DFT results

| formula | system | functional | remark | isotropic component of the ¹⁷O hyperfine tensor [MHz] | smallest-magnitude principal value of the ¹⁷O hyperfine tensor [MHz] | intermediate-magnitude principal value of the ¹⁷O hyperfine tensor [MHz] | principal value of A(¹⁷O) with the largest magnitude [MHz] |
|---|---|---|---|---|---|---|---|
| indium gallium oxide (amorphous, 1 In per 5 Ga) | O atom (neighbours Ga at 1.78 Å (which has 3 O), In at 2.09 Å (6 O), In at 2.19 Å (6 O); 3.19 Å from the defect) at an O vacancy holding one H (charge 0; as H on metal; the missing O was bonded to 1 In and 2 Ga; nearest metals In at 1.9 Å, Ga at 2.0 Å, Ga at 2.3 Å, Ga at 3.2 Å and Ga at 3.6 Å) | LAK on r2SCAN geometries | not checked against measurements; a learned potential made the glass; this form is never the stable one in HSE06 | -16.3 | -7.1 | -7.6 | -34.0 |
| amorphous InGaZnO4 of low density (5.53 g/cm³) | O atom (neighbours Ga at 1.83 Å (which has 4 O), In at 2.10 Å (3 O), In at 2.23 Å (6 O); 4.22 Å from the defect) at an O vacancy holding one H (charge 0; as H on metal; the missing O was bonded to 2 In and 1 Zn; nearest metals Zn at 1.9 Å, In at 2.2 Å, In at 2.2 Å, In at 3.2 Å and Zn at 3.2 Å) | r²SCAN | not checked against measurements; a learned potential made the glass; it may ionize in a larger cell; this form is never the stable one in HSE06 | -79.0 | -68.0 | -68.0 | -102 |
| amorphous oxide with a metal composition of In:Ga:Zn = 2:3:1 | O atom (neighbours Ga at 1.88 Å (which has 4 O), Zn at 1.95 Å (4 O), Zn at 2.07 Å (4 O), Zn at 2.26 Å (5 O); H at 2.26 Å; 2.26 Å from the defect) at interstitial H (charge 0; as H on metal; nearest metals Zn at 1.8 Å, Ga at 2.6 Å, Ga at 2.7 Å, Ga at 2.9 Å and Zn at 3.1 Å) | LAK on r2SCAN geometries | a learned potential made the glass; this form is never the stable one in HSE06 | -60.0 | -35.0 | -36.0 | -108 |
| amorphous oxide with a metal composition of In:Ga:Zn = 4:2:3 | O atom (neighbours Zn at 1.97 Å (which has 4 O), Zn at 1.98 Å (4 O), In at 2.14 Å (5 O), In at 2.22 Å (5 O); 2.64 Å from the defect) at interstitial H (charge 0; as H on metal; nearest metals Zn at 1.7 Å, In at 2.4 Å, Zn at 3.0 Å, In at 3.2 Å and Zn at 3.2 Å) | LAK on r2SCAN geometries | a learned potential made the glass; the structure isn't a minimum in HSE06; this form is never the stable one in HSE06 | -23.2 | -11.2 | -11.4 | -47.1 |
| Ga2O3 (amorphous) | O atom (neighbours Ga at 1.85 Å (which has 4 O), Ga at 1.86 Å (5 O), Ga at 2.11 Å (6 O); 2.23 Å from the defect) at an O vacancy (charge +1; the missing O was bonded to 4 Ga; nearest metals Ga at 1.7 Å, Ga at 2.1 Å, Ga at 2.2 Å, Ga at 2.3 Å and Ga at 3.3 Å) | LAK on r2SCAN geometries | not checked against measurements; a learned potential made the glass; this form is never the stable one in HSE06 | -70.9 | -59.1 | -59.8 | -93.8 |
| amorphous oxide with a metal composition of In:Ga:Zn = 1:4:1 | O atom (neighbours Ga at 1.83 Å (which has 4 O), Zn at 2.04 Å (4 O), In at 2.20 Å (6 O); 3.07 Å from the defect) at an O vacancy (charge +1; the missing O was bonded to 1 Ga and 2 Zn; nearest metals Ga at 1.8 Å, Zn at 2.0 Å, Zn at 2.3 Å, Ga at 3.2 Å and Ga at 3.5 Å) | r²SCAN | not checked against measurements; a learned potential made the glass; this form is never the stable one in HSE06 | -27.1 | -20.7 | -20.9 | -39.9 |
| indium gallium oxide (amorphous, 3 In per 1 Ga) | O atom (neighbours In at 2.04 Å (which has 4 O), In at 2.12 Å (5 O), In at 2.22 Å (6 O); 2.57 Å from the defect) at an O vacancy (charge +1; the missing O was bonded to 3 In and 1 Ga; nearest metals Ga at 1.9 Å, In at 2.1 Å, In at 2.4 Å, In at 2.5 Å and In at 3.7 Å) | r²SCAN | not checked against measurements; a learned potential made the glass; this form is never the stable one in HSE06 | -52.0 | -39.8 | -40.1 | -76.0 |
| amorphous oxide with a metal composition of In:Ga:Zn = 5:1:3 | O atom (neighbours Ga at 1.88 Å (which has 3 O), Ga at 1.91 Å (4 O), Zn at 2.10 Å (5 O), In at 2.33 Å (5 O); 2.9 Å from the defect) at an O vacancy (charge +1; the missing O was bonded to 1 Ga and 2 Zn; nearest metals Ga at 1.8 Å, Zn at 2.0 Å, Zn at 2.2 Å, In at 2.9 Å and Ga at 3.4 Å) | LAK on r2SCAN geometries | not checked against measurements; a learned potential made the glass; this form is never the stable one in HSE06 | -34.0 | -26.1 | -26.5 | -49.4 |